- cycloocta-1,5-diene adlayer on Ir(211), 1.82 nm² cell, cod: 1,5-cyclooctadiene: optB88-vdW//rev-vdW-DF2 (remark: not checked against measurements) mean adsorption energy per adsorbate (negative if bound) (0.5 per nm²) -3.19 eV, mean adsorption energy per adsorbate (negative if bound) (1.1 per nm²) -3.17 eV, mean adsorption energy per adsorbate (negative if bound) (1.6 per nm²) -2.92 eV, mean adsorption energy per adsorbate (negative if bound) (2.2 per nm²) -2.77 eV, mean adsorption energy per adsorbate (negative if bound) (2.7 per nm²) -2.35 eV, mean adsorption energy per adsorbate (negative if bound) (3.3 per nm²) -2.11 eV
- chd (1,3-cyclohexadiene) adsorbed on Rh(111), 1.57 nm² cell, chd: 1,3-cyclohexadiene: r2SCAN+rVV10//rev-vdW-DF2 (remark: not checked against measurements; the slab's lower magnetic state isn't used) mean adsorption energy per adsorbate (negative if bound) (0.6 per nm²) -2.85 eV, mean adsorption energy per adsorbate (negative if bound) (1.3 per nm²) -2.80 eV, mean adsorption energy per adsorbate (negative if bound) (1.9 per nm²) -2.76 eV, mean adsorption energy per adsorbate (negative if bound) (2.5 per nm²) -2.69 eV
- an adlayer of NH3 on Mo(321), 1.11 nm² cell: optB88-vdW//rev-vdW-DF2 mean adsorption energy per adsorbate (negative if bound) (0.9 per nm²) -1.19 eV, mean adsorption energy per adsorbate (negative if bound) (3.6 per nm²) -1.01 eV, mean adsorption energy per adsorbate (negative if bound) (5.4 per nm²) -0.91 eV, mean adsorption energy per adsorbate (negative if bound) (7.2 per nm²) -0.78 eV
- NO* adlayer on hexagonal MoSi₂(101̄1) (Si termination), supercell area of 1.07 nm²: optB88-vdW//rev-vdW-DF2 (remark: not checked against measurements; the surface itself rearranges; at best metastable in rev-vdW-DF2) mean adsorption energy per adsorbate (negative if bound) (4.7 per nm²) -2.35 eV, mean adsorption energy per adsorbate (negative if bound) (6.6 per nm²) -2.12 eV, mean adsorption energy per adsorbate (negative if bound) (7.5 per nm²) -1.99 eV, mean adsorption energy per adsorbate (negative if bound) (9.4 per nm²) -1.88 eV
- C₆H₆/Ru(101̄5), supercell area of 1.35 nm²: r2SCAN+rVV10//rev-vdW-DF2 (remark: not checked against measurements) mean adsorption energy per adsorbate (negative if bound) (0.7 per nm²) -2.88 eV, mean adsorption energy per adsorbate (negative if bound) (1.5 per nm²) -2.83 eV, mean adsorption energy per adsorbate (negative if bound) (2.2 per nm²) -2.64 eV, mean adsorption energy per adsorbate (negative if bound) (3.0 per nm²) -2.45 eV
- adlayer of cod on Al/Ir-terminated IrAl(110), 1.79 nm² cell, cod: 1,5-cyclooctadiene: optB88-vdW//rev-vdW-DF2 (remark: not checked against measurements; a forced packing, past saturation) mean adsorption energy per adsorbate (negative if bound) (3.9 per nm²) -0.72 eV, mean adsorption energy per adsorbate (negative if bound) (4.5 per nm²) 0.36 eV
- an adlayer of NO on Si-terminated Mo5Si3(110), 1.01 nm² cell: RPBE//rev-vdW-DF2 (remark: not checked against measurements; the surface itself rearranges; at best metastable in rev-vdW-DF2) mean adsorption energy per adsorbate (negative if bound) (11.9 per nm²) -0.93 eV, mean adsorption energy per adsorbate (negative if bound) (14.9 per nm²) -0.67 eV
- C₆H₆ adlayer on Si-terminated TiSi₂ (C54) (111), supercell area of 1.82 nm²: rev-vdW-DF2 (remark: not checked against measurements; at best metastable in rev-vdW-DF2; lies above a mixture of thinner and denser layers in rev-vdW-DF2) mean adsorption energy per adsorbate (negative if bound) (2.8 per nm²) -0.23 eV
- adlayer of dmbd on Al-terminated RuAl(100), 1.07 nm² cell, dmbd: 2,3-dimethylbutadiene: r2SCAN+rVV10//rev-vdW-DF2 (remark: not checked against measurements) mean adsorption energy per adsorbate (negative if bound) (0.9 per nm²) -1.93 eV, mean adsorption energy per adsorbate (negative if bound) (1.9 per nm²) -1.74 eV, mean adsorption energy per adsorbate (negative if bound) (2.8 per nm²) -1.53 eV
- surface-bound CH₃ on the mixed Co/Si-terminated (110) plane of CoSi₂, supercell area of 1.21 nm²: rev-vdW-DF2 (remark: not checked against measurements; the surface itself rearranges; at best metastable in rev-vdW-DF2; a forced packing, past saturation) mean adsorption energy per adsorbate (negative if bound) (14.0 per nm²) -1.16 eV
- an adlayer of NO on Sc/Si-terminated ScSi(010) (axes c < a < b), 1.16 nm² cell: rev-vdW-DF2 (remark: not checked against measurements; the surface itself rearranges; lies above a mixture of thinner and denser layers in rev-vdW-DF2; the program warned about an electronic state) mean adsorption energy per adsorbate (negative if bound) (5.2 per nm²) -3.37 eV
- adlayer of CO on the Al-terminated (110) surface of Al₃Ti, supercell area of 1.4 nm²: optB88-vdW//rev-vdW-DF2 (remark: not checked against measurements; the surface itself rearranges) mean adsorption energy per adsorbate (negative if bound) (6.4 per nm²) -1.06 eV, mean adsorption energy per adsorbate (negative if bound) (8.6 per nm²) -1.00 eV